## m-zirconia, (Mg_Zr + Ti_Zr) complex, in its lowest form at each charge
r2SCAN results
remark: not checked against measurements
defect relaxation volume for q = 0: -4.9 Å³
slope of the defect formation energy versus biaxial strain in the (001) plane (tensile positive) for charge state 0: 122 meV/%
formation energy change per unit tensile strain under [100] uniaxial stress, defect charge 0: -14 meV/%

## monoclinic hafnium oxide (#14), (La_Hf + Ta_Hf) complex, in its lowest form at each charge
r2SCAN results
remark: not checked against measurements
trace of the relaxation volume tensor for q = -1, E_F at the VBM: 12.7 Å³
defect relaxation volume in charge state -1 at E_F = E_CBM: 11.8 Å³

## c-boron nitride, (C_N + Si_B) complex, in its lowest form at each charge
DD-r²SCAN results
remark: not checked against measurements
trace of the relaxation volume tensor for q = +1, E_F at the VBM: 8.3 Å³
defect relaxation volume in charge state +1 at E_F = E_CBM: 8.9 Å³
dΔE_f/dε for (001) in-plane biaxial strain (positive in tension), q = +1, ε_F = 0 at the VBM: -334 meV/%
minimum ∂E_form/∂ε over orientations, uniaxial tension along [110] with lateral relaxation, charge state +1, Fermi level at E_v: -194 meV/%
max. dE_f/dε over orientations (uniaxial stress ∥ [110], tensile ε > 0, q = +1, E_F = E_VBM): -143 meV/%

## B1 zirconium nitride, Fe_Zr
PBEsol results
remark: not checked against measurements
relaxation volume: -3.4 Å³
m_loc (solute): 3.0 μ_B
defect-induced magnetic moment change ΔM: 3.1 μ_B
biaxial strain coefficient of the formation energy, (001) plane, tensile strain positive: 93 meV/%
strain coefficient of the formation energy for uniaxial stress along [100], tension positive: 39 meV/%